DFT results

With r2SCAN + T-matrix, we obtain for germanium on the carbon site (Ge_C) in 3C-silicon carbide in F-43m (zero net charge) (remark: not checked against measurements) a resonance frequency for phonon scattering of 5.3 THz.